Task: estimate the r2SCAN result for the strontium indium phosphide Sr3In2P4 [Pnnm].
Answer: ΔHf -1.02 eV/atom

Task: estimate the HSE06 result for a (0001) film of La2Pt6Zn (about 12 Å thick (on the ordered crystal's own axes), with Ni for the outermost Pt).
Answer: DOS within ~0.2 eV of EF 0.154 states/eV per atom

Task: estimate the r²SCAN+D3(BJ) result for a V(O)^× center in BaH4O2Br2 [C2/c] (36-atom cell, from the pure elements).
Answer: formation energy E_f 3.54 eV

Q: What does LDA give for Al substituting for Sn in Hf2SnS3Se3 [P3m1] (1 in 4) (remark: doubtful: it includes the strain energy of another functional's geometry)?
A: The ΔE_sub is -0.88 eV.

Task: estimate the r²SCAN+SOC result for a (11-20) slab of zirconium nitride Zr3N2 [R3m] (8.0 Å film).
Answer: DOS within ~0.2 eV of EF 0.662 states/eV per atom

Q: What does TASK give for intermetallic Au4Ag5 [I4/mmm]?
A: The DOS within ~0.2 eV of EF is 0.249 states/eV per atom.

Q: What does PBEsol give for an intermetallic Ir3Co(11-20) slab [R-3m] (5.4 Å film)?
A: The magnetic moment is 0.48 Bohr magnetons per atom.

Q: What does rev-vdW-DF2 give for a double perovskite Sr2ScNbO6(010) slab [P21/c] (5.7 Å film)?
A: The electron affinity is 2.00 eV.